Computed values

Task: estimate the RPBE result for a (0001)-oriented surface of D019 Ti3Al.
Answer: oxygen adsorption energy calculated with the RPBE functional -3.29 eV

Task: estimate the RPBE result for a (111)-oriented surface of τ-boride Co20Al3B6.
Answer: oxygen adsorption energy calculated with the RPBE functional -0.684 eV

Q: What does RPBE give for a (112)-oriented surface of HfCuGe2 [P4/nmm]?
A: The oxygen adsorption energy calculated with the RPBE functional is -0.66 eV, the CO adsorption energy (RPBE) is -1.07 eV and the ΔE(*O) − ΔE(*CO) (GGA-RPBE) is 0.41 eV.

Q: What does RPBE give for the (100) surface of ReFeSi [Pm]?
A: The oxygen adsorption energy calculated with the RPBE functional is -0.39 eV, the carbon adsorption energy calculated with the RPBE functional is 2.49 eV and the DFT-RPBE ΔΔE_ads(C − O) is 2.874 eV.

Task: estimate the RPBE result for vysotskite (PdS) [P42/m].
Answer: oxygen adsorption energy calculated with the RPBE functional 1.49 eV

Task: estimate the RPBE result for the (110) surface of half-Heusler MgCuBi [F-43m].
Answer: oxygen adsorption energy calculated with the RPBE functional -0.24 eV

Q: What does RPBE give for a (110)-oriented surface of TiW7 [Im-3m]?
A: The oxygen adsorption energy calculated with the RPBE functional is -1.83 eV, the carbon adsorption energy calculated with the RPBE functional is 0.93 eV and the DFT-RPBE ΔΔE_ads(C − O) is 2.76 eV.

Q: What does RPBE give for a (10-14)-oriented surface of HfTiC2 [R-3m]?
A: The oxygen adsorption energy calculated with the RPBE functional is -0.021 eV.

Q: What does RPBE give for the (10-10) surface of Ti3Co2Ga3 [P-62m]?
A: The oxygen adsorption energy calculated with the RPBE functional is -1.91 eV, the carbon adsorption energy calculated with the RPBE functional is 1.35 eV and the DFT-RPBE ΔΔE_ads(C − O) is 3.265 eV.

Task: estimate the RPBE result for a (001)-oriented surface of ZrCu [Cm].
Answer: oxygen adsorption energy calculated with the RPBE functional -2.447 eV, OOH adsorption energy (RPBE) 1.95 eV and ΔE(*O) − ΔE(*OOH) (GGA-RPBE) -4.40 eV

Q: What does RPBE give for a (10-10)-oriented surface of hexagonal Mn3Ga?
A: The oxygen adsorption energy calculated with the RPBE functional is -0.92 eV, the nitrogen adsorption energy calculated with the RPBE functional is -1.22 eV and the DFT-RPBE ΔΔE_ads(N − O) is -0.304 eV.

Task: estimate the RPBE result for LuAu3 [Pmmn] (remark: −0.05 eV on another face).
Answer: oxygen adsorption energy calculated with the RPBE functional 0.24 eV

Task: estimate the RPBE result for a (0001)-oriented surface of Pt3Sn2OsTe6 [P-3m1].
Answer: oxygen adsorption energy calculated with the RPBE functional 1.873 eV, OOH adsorption energy (RPBE) 3.68 eV and ΔE(*O) − ΔE(*OOH) (GGA-RPBE) -1.81 eV

Task: estimate the RPBE result for the (010) surface of La2Ni3 [Cmce].
Answer: oxygen adsorption energy calculated with the RPBE functional -2.62 eV, carbon adsorption energy calculated with the RPBE functional 1.87 eV and DFT-RPBE ΔΔE_ads(C − O) 4.486 eV

Q: What does RPBE give for a (111)-oriented surface of Ta6AlSb [Pm-3] (slab: large)?
A: The oxygen adsorption energy calculated with the RPBE functional is -2.597 eV.

Q: What does RPBE give for the (111) surface of CaMgNi4 [F-43m]?
A: The oxygen adsorption energy calculated with the RPBE functional is -0.83 eV, the OH adsorption energy (RPBE) is -1.40 eV and the ΔE(*O) − ΔE(*OH) (GGA-RPBE) is 0.57 eV.

Q: What does RPBE give for Fe3AlSi2 [P4/mmm]?
A: The oxygen adsorption energy calculated with the RPBE functional is -0.615 eV.

Task: estimate the RPBE result for a (111)-oriented surface of CaZn10Al2 [Fmmm] (remark: relaxed again to a volume 9% larger than its try's).
Answer: oxygen adsorption energy calculated with the RPBE functional -0.93 eV, CO adsorption energy (RPBE) -0.33 eV and ΔE(*O) − ΔE(*CO) (GGA-RPBE) -0.60 eV

Q: What does RPBE give for a (131)-oriented surface of LaRhGe2 [Cmcm]?
A: The oxygen adsorption energy calculated with the RPBE functional is -1.04 eV, the nitrogen adsorption energy calculated with the RPBE functional is -0.45 eV and the DFT-RPBE ΔΔE_ads(N − O) is 0.59 eV.

Task: estimate the RPBE result for CaNi5B2 [Immm].
Answer: oxygen adsorption energy calculated with the RPBE functional -1.22 eV

Task: estimate the RPBE result for the (10-14) surface of ZrTaC2 [R-3m] (slab: large).
Answer: oxygen adsorption energy calculated with the RPBE functional 0.166 eV

Q: What does RPBE give for a (010)-oriented surface of Ti4TaMo [C2/m] (slab: large)?
A: The oxygen adsorption energy calculated with the RPBE functional is -3.098 eV.

Task: estimate the RPBE result for the (001) surface of CuGeAs2 [I-42d].
Answer: oxygen adsorption energy calculated with the RPBE functional 0.56 eV

Q: What does RPBE give for a (010)-oriented surface of La7Pb3O2 [Cmmm]?
A: The oxygen adsorption energy calculated with the RPBE functional is -1.35 eV, the carbon adsorption energy calculated with the RPBE functional is 2.83 eV and the DFT-RPBE ΔΔE_ads(C − O) is 4.18 eV.